{"formula": "gaseous SiCl(OMe)2", "case": "name: chlorodimethoxosilicon", "xc": "ωB97M-V//ωB97X-D3(BJ)", "remark": "not checked against measurements", "vertical IE [eV]": 8.06, "AIE [eV]": 6.56, "vertical electron affinity [eV]": 1.05, "adiabatic electron affinity EA_ad [eV]": 2.17, "anion vertical electron detachment energy (VEDE) [eV]": 3.05}
{"formula": "cubic NiAl", "sg": "Pm-3m, #221", "case": "in shear on (112) along [-1-11], other stresses relaxed", "xc": "DFT (PBEsol)", "remark": "the same calculation in r2SCAN missed its lab check", "ideal shear strength τ_max (first peak of true stress vs. strain) [GPa]": 8.33}
{"formula": "rutile TiO2 with 4 Al for Ti and 2 O vacancies in 12 formula units", "case": "lowest arrangement found, stress-free, space group Pmma, the ideal rutile cell's axes a ≤ b, single domain at 0 K and fixed strain", "xc": "DFT-LDA", "remark": "the same calculation in r2SCAN+rVV10 missed its lab check; undoped rutile TiO2 comes out much too soft", "dielectric constant along c between fields of ±1 MV/cm": 42.1, "induced polarization along c at 1 MV/cm [μC/cm2]": 3.64, "c-axis energy storage density (ESD) at 1 MV/cm [J/cm³]": 1.82}
{"formula": "zircon-type ZrSiO4", "case": "O-site N (N_O), charge -1, atom: Zr with 1 N at 2.03 Å and 7 O at 2.15 to 2.35 Å, 2.0 Å from the defect", "xc": "r2SCAN ΔSCF", "remark": "such values missed their lab check, which had only other elements", "E_B(Zr 3d) − E_B(Zr 3d, perfect crystal) [eV]": -1.13, "initial-state contribution to the Zr 3d core-level shift relative to the perfect crystal [eV]": -1.00, "core-hole screening component of the zirconium 3d XPS chemical shift vs. the defect-free crystal [eV]": -0.13}